Simulation summary

## Mo(110), with half a layer of O in threefold hollows (2×1), surface Mo atom (bonded to 2 O and 10 Mo, and to N of the adsorbate; 1.1 Å below the adsorbate-free surface's top heavy atom) beside intact adsorbed Sn(NMe2)4, coverage 0.89 per nm²
r2SCAN on r2SCAN+rVV10 geometries results
Bader charge of Mo (ground state): 0.66 e
Bader charge of Mo (with the core hole, counting its charge): 0.20 e